Relaxed structures from a DFT study of N on O's site next to W on Hf's site in HfZrO4 (Pc); polar orthorhombic phase, Hf and Zr in alternate (001) planes, at a 3-fold site of O

They can include metastable forms, forms that only their symmetry keeps from distorting, and reference structures, such as a clean host or a free molecule. Many lattices were held, and may come from another functional. Learned potentials proposed many of the starting structures, and made any amorphous part.

A supercell with the defect (15 Hf, 1 N, 63 O, 1 W and 16 Zr atoms, net moment 1 μB), relaxed in r2SCAN:
96
Lattice="10.5309 0 -0.0159 -0.0154 5.0511 10.1562 5.2654 -10.1022 -0.008" pbc="T T T"
Hf 5.446 -8.918 0.001
Hf 10.717 -8.928 -0.017
Hf 8.072 -6.215 -0.002
Hf 5.443 -3.878 0.001
Hf 10.7 -3.872 -0.015
Hf 2.807 -1.177 0.003
O 11.943 -5.257 1.248
O 4.056 -4.862 1.231
O 6.684 -0.194 1.247
O 9.32 0.174 1.231
O 6.684 -5.252 1.287
O 9.309 -4.856 1.258
O 1.425 -0.193 1.271
O 4.051 0.193 1.257
O 11.205 -7.952 1.808
O 5.94 -7.95 1.823
O 13.852 -7.25 1.754
O 8.573 -7.22 1.801
O 5.964 -2.876 1.796
O 11.194 -2.888 1.795
O 3.321 -2.169 1.818
O 8.57 -2.166 1.81
Zr 10.352 -6.244 2.533
Zr 7.728 -3.871 2.535
Zr 12.984 -3.884 2.521
Zr 5.102 -1.184 2.501
Zr 10.369 -1.185 2.521
Zr 2.464 1.182 2.541
Zr 7.737 1.18 2.515
Zr 5.071 -6.222 2.565
O 3.674 -5.037 3.69
O 11.662 -5.23 3.816
O 9.062 -4.891 3.816
O 1.22 -0.187 3.825
O 6.485 -0.239 3.818
O 3.854 0.131 3.819
O 9.122 0.194 3.798
O 6.369 -5.139 3.876
O 7.158 -7.888 4.343
O 12.422 -7.93 4.33
O 9.78 -7.271 4.355
O 15.055 -7.271 4.353
O 7.254 -2.897 4.442
O 12.426 -2.861 4.355
N 4.564 -2.373 4.434
O 9.802 -2.183 4.35
Hf 13.309 -6.235 5.049
Hf 8.053 -6.224 5.095
Hf 10.681 -3.871 5.07
W 5.535 -3.686 5.14
Hf 2.778 -1.182 5.094
Hf 8.089 -1.137 5.082
Hf 5.432 1.156 5.06
Hf 10.701 1.177 5.058
O 14.645 -4.816 6.214
O 11.967 -5.224 6.327
O 9.339 -4.869 6.342
O 6.68 -0.186 6.344
O 11.939 -0.182 6.329
O 4.04 0.203 6.333
O 9.313 0.203 6.331
O 6.731 -5.22 6.377
O 5.941 -2.898 6.929
O 11.207 -2.879 6.882
O 8.581 -2.154 6.896
O 3.285 -2.119 6.948
O 0.689 2.185 6.885
O 5.957 2.17 6.868
O 3.322 2.889 6.902
O 8.587 2.921 6.9
Zr 10.386 -6.239 7.61
Zr 15.646 -6.191 7.558
Zr 7.774 -3.869 7.645
Zr 13.01 -3.856 7.588
Zr 5.085 -1.151 7.624
Zr 10.368 -1.18 7.616
Zr 2.46 1.192 7.62
Zr 7.74 1.205 7.615
O 14.392 -4.853 8.842
O 6.491 -5.239 8.906
O 11.762 -5.238 8.878
O 9.131 -4.866 8.896
O 6.485 -0.182 8.902
O 11.746 -0.182 8.882
O 3.856 0.199 8.881
O 9.113 0.194 8.889
O 7.168 -2.858 9.447
O 12.427 -2.862 9.427
O 4.539 -2.18 9.439
O 9.793 -2.188 9.438
O 7.167 2.195 9.429
O 4.538 2.863 9.446
O 9.803 2.869 9.423
O 1.904 2.183 9.456
Hf 13.329 -1.17 10.131
Hf 8.075 3.88 10.129

A supercell with the defect (15 Hf, 1 N, 63 O, 1 W and 16 Zr atoms, net moment 1 μB), relaxed in HSE06:
96
Lattice="10.5309 0 -0.0159 -0.0154 5.0511 10.1562 5.2654 -10.1022 -0.008" pbc="T T T"
Hf 5.448 -8.911 0.01
Hf 10.716 -8.922 -0.006
Hf 8.073 -6.22 0.01
Hf 13.345 -6.226 -0.014
Hf 5.442 -3.874 0.012
Hf 10.698 -3.865 -0.006
Hf 2.807 -1.184 0.013
O 4.071 -4.875 1.234
O 9.333 0.161 1.235
O 6.699 -5.241 1.293
O 11.955 -5.246 1.254
O 9.322 -4.868 1.266
O 1.438 -0.182 1.277
O 6.696 -0.183 1.255
O 4.065 0.18 1.264
O 13.865 -7.271 1.738
O 5.955 -7.935 1.81
O 11.218 -7.935 1.794
O 8.589 -7.24 1.787
O 5.977 -2.86 1.785
O 11.209 -2.868 1.778
O 3.337 -2.187 1.806
O 8.584 -2.184 1.795
Zr 10.349 -6.248 2.545
Zr 7.724 -3.871 2.544
Zr 12.979 -3.883 2.529
Zr 5.1 -1.187 2.509
Zr 10.366 -1.187 2.529
Zr 2.461 1.184 2.55
Zr 7.733 1.183 2.524
Zr 5.065 -6.227 2.577
O 3.632 -5.078 3.671
O 11.632 -5.211 3.82
O 9.034 -4.912 3.819
O 1.206 -0.174 3.828
O 6.471 -0.227 3.821
O 3.839 0.112 3.821
O 9.107 0.182 3.8
O 6.335 -5.112 3.87
O 7.15 -7.873 4.325
O 12.412 -7.917 4.311
O 9.773 -7.288 4.34
O 15.048 -7.285 4.339
O 12.42 -2.849 4.339
O 9.794 -2.194 4.332
O 7.248 -2.884 4.431
N 4.564 -2.394 4.425
Hf 8.058 -6.237 5.113
Hf 13.307 -6.243 5.062
Hf 10.681 -3.862 5.084
W 5.544 -3.676 5.147
Hf 2.777 -1.188 5.106
Hf 8.091 -1.139 5.092
Hf 5.433 1.158 5.071
Hf 10.702 1.183 5.068
O 4.136 -4.828 6.227
O 11.984 -5.208 6.335
O 11.953 -0.17 6.336
O 4.055 0.192 6.339
O 9.326 0.193 6.338
O 6.751 -5.206 6.382
O 9.357 -4.881 6.351
O 6.694 -0.173 6.352
O 5.952 -2.884 6.932
O 11.222 -2.857 6.868
O 8.596 -2.17 6.883
O 3.297 -2.131 6.939
O 0.709 2.207 6.867
O 5.975 2.19 6.852
O 3.341 2.871 6.893
O 8.604 2.905 6.889
Zr 10.389 -6.241 7.623
Zr 15.647 -6.188 7.562
Zr 13.006 -3.846 7.601
Zr 5.085 -1.153 7.636
Zr 10.363 -1.18 7.627
Zr 2.457 1.193 7.63
Zr 7.738 1.212 7.627
Zr 7.775 -3.866 7.656
O 14.379 -4.864 8.839
O 6.478 -5.227 8.907
O 11.748 -5.225 8.884
O 9.118 -4.879 8.9
O 6.471 -0.169 8.907
O 11.731 -0.168 8.884
O 3.841 0.186 8.883
O 9.099 0.183 8.893
O 7.164 -2.848 9.436
O 12.418 -2.85 9.412
O 4.532 -2.191 9.426
O 9.785 -2.2 9.419
O 1.898 2.193 9.44
O 7.159 2.208 9.412
O 4.532 2.851 9.432
O 9.796 2.859 9.405
Hf 8.078 3.876 10.136

A supercell with the defect (15 Hf, 1 N, 63 O, 1 W and 16 Zr atoms, net moment 1 μB), relaxed in PBEsol:
96
Lattice="10.5309 0 -0.0159 -0.0154 5.0511 10.1562 5.2654 -10.1022 -0.008" pbc="T T T"
Hf 5.446 -8.918 0
Hf 10.716 -8.927 -0.016
Hf 8.071 -6.215 -0.004
Hf 5.443 -3.877 0
Hf 10.7 -3.871 -0.016
Hf 2.808 -1.178 0.003
O 4.053 -4.862 1.239
O 9.318 0.173 1.239
O 6.682 -5.252 1.296
O 11.941 -5.256 1.255
O 9.307 -4.857 1.265
O 1.424 -0.192 1.278
O 6.683 -0.192 1.256
O 4.051 0.191 1.265
O 5.945 -7.945 1.818
O 11.209 -7.947 1.806
O 13.855 -7.251 1.754
O 8.577 -7.225 1.797
O 5.967 -2.872 1.793
O 11.197 -2.884 1.793
O 3.325 -2.174 1.816
O 8.574 -2.17 1.808
Zr 10.348 -6.242 2.531
Zr 7.724 -3.872 2.534
Zr 12.983 -3.885 2.52
Zr 5.099 -1.184 2.505
Zr 10.366 -1.183 2.521
Zr 2.462 1.18 2.541
Zr 7.735 1.18 2.516
Zr 5.067 -6.222 2.562
O 3.685 -5.024 3.7
O 11.667 -5.234 3.82
O 9.064 -4.891 3.818
O 1.219 -0.188 3.828
O 6.483 -0.241 3.824
O 3.852 0.134 3.823
O 9.12 0.194 3.802
O 6.37 -5.142 3.884
O 7.158 -7.891 4.337
O 12.423 -7.934 4.326
O 9.78 -7.269 4.349
O 15.053 -7.269 4.345
O 12.427 -2.864 4.35
O 9.801 -2.182 4.344
O 7.252 -2.905 4.439
N 4.563 -2.368 4.429
Hf 13.31 -6.235 5.048
Hf 8.054 -6.226 5.094
Hf 10.683 -3.871 5.069
W 5.535 -3.693 5.136
Hf 2.782 -1.184 5.093
Hf 8.088 -1.139 5.082
Hf 5.432 1.156 5.061
Hf 10.701 1.176 5.057
O 4.12 -4.813 6.234
O 11.968 -5.223 6.335
O 9.339 -4.869 6.349
O 11.938 -0.182 6.336
O 4.038 0.204 6.341
O 9.311 0.201 6.338
O 6.728 -5.22 6.385
O 6.678 -0.185 6.353
O 5.945 -2.891 6.907
O 11.21 -2.875 6.878
O 8.585 -2.159 6.893
O 3.288 -2.123 6.946
O 0.693 2.189 6.881
O 5.96 2.175 6.865
O 3.326 2.886 6.9
O 8.59 2.919 6.897
Zr 10.383 -6.236 7.609
Zr 15.641 -6.191 7.558
Zr 7.77 -3.871 7.642
Zr 13.005 -3.855 7.591
Zr 5.081 -1.151 7.622
Zr 10.364 -1.179 7.614
Zr 2.457 1.19 7.618
Zr 7.735 1.204 7.614
O 14.387 -4.855 8.845
O 6.487 -5.24 8.909
O 11.757 -5.238 8.884
O 9.126 -4.865 8.9
O 6.482 -0.182 8.907
O 11.743 -0.182 8.885
O 3.854 0.201 8.885
O 9.11 0.195 8.892
O 7.164 -2.857 9.434
O 12.426 -2.864 9.422
O 4.537 -2.179 9.434
O 9.791 -2.186 9.432
O 7.167 2.193 9.424
O 4.538 2.865 9.44
O 9.802 2.872 9.418
O 1.904 2.18 9.451
Hf 13.329 -1.169 10.129
Hf 8.074 3.88 10.129

A supercell with the defect (15 Hf, 1 N, 63 O, 1 W and 16 Zr atoms, net moment 1 μB), relaxed in RPBE:
96
Lattice="10.5309 0 -0.0159 -0.0154 5.0511 10.1562 5.2654 -10.1022 -0.008" pbc="T T T"
Hf 5.444 -8.921 -0.008
O 11.928 -5.27 1.243
O 4.038 -4.849 1.233
O 6.668 -0.205 1.245
O 9.303 0.188 1.232
O 6.667 -5.265 1.284
O 9.292 -4.844 1.253
O 1.407 -0.206 1.267
O 4.035 0.204 1.255
O 5.93 -7.958 1.84
O 11.193 -7.964 1.83
O 8.561 -7.209 1.821
O 13.839 -7.232 1.782
O 5.95 -2.888 1.811
O 11.182 -2.903 1.818
O 3.307 -2.159 1.838
O 8.557 -2.155 1.832
Zr 10.351 -6.239 2.519
Zr 7.722 -3.875 2.526
Zr 12.988 -3.89 2.509
Zr 5.096 -1.184 2.497
Zr 10.364 -1.183 2.512
Zr 2.461 1.177 2.531
Zr 7.733 1.177 2.508
Zr 5.074 -6.217 2.552
O 3.732 -4.975 3.714
O 11.696 -5.253 3.803
O 9.088 -4.871 3.804
O 6.493 -0.255 3.81
O 1.229 -0.205 3.815
O 3.863 0.152 3.811
O 9.13 0.207 3.791
O 6.4 -5.171 3.872
O 7.178 -7.915 4.36
O 9.799 -7.244 4.37
O 15.073 -7.246 4.364
O 12.442 -2.884 4.37
N 4.571 -2.341 4.445
O 9.817 -2.164 4.367
O 7.178 2.151 4.357
O 7.261 -2.924 4.453
Hf 13.318 -6.226 5.036
Hf 10.699 1.173 5.048
Hf 8.05 -6.219 5.078
Hf 10.685 -3.876 5.056
W 5.518 -3.7 5.126
Hf 2.782 -1.182 5.083
Hf 8.083 -1.141 5.073
Hf 5.431 1.158 5.05
O 14.623 -4.801 6.223
O 11.948 -5.239 6.321
O 9.318 -4.854 6.336
O 6.662 -0.197 6.34
O 11.92 -0.195 6.325
O 4.022 0.217 6.33
O 9.294 0.215 6.328
O 6.705 -5.234 6.372
O 5.933 -2.904 6.919
O 11.192 -2.893 6.901
O 8.565 -2.142 6.918
O 0.671 2.17 6.907
O 5.939 2.158 6.891
O 3.305 2.903 6.92
O 8.571 2.935 6.916
O 3.271 -2.11 6.967
Zr 10.377 -6.233 7.596
Zr 15.64 -6.193 7.554
Zr 7.767 -3.875 7.628
Zr 13.004 -3.862 7.577
Zr 10.362 -1.176 7.604
Zr 5.081 -1.15 7.608
Zr 2.454 1.188 7.607
Zr 7.732 1.203 7.602
O 14.399 -4.839 8.837
O 6.498 -5.254 8.896
O 11.769 -5.255 8.868
O 9.138 -4.85 8.885
O 6.493 -0.198 8.891
O 11.755 -0.198 8.873
O 3.865 0.216 8.873
O 9.122 0.21 8.878
O 12.446 -2.886 9.444
O 7.185 2.171 9.446
O 9.82 2.891 9.44
O 7.182 -2.878 9.453
O 4.557 -2.161 9.452
O 9.812 -2.165 9.456
O 1.921 2.161 9.471
O 4.555 2.885 9.459
Hf 10.7 -3.879 10.131
Hf 8.056 -1.163 10.142
Hf 13.329 -1.17 10.119
Hf 5.427 1.172 10.145
Hf 10.684 1.177 10.133
Hf 2.792 3.875 10.149
Hf 8.071 3.882 10.122
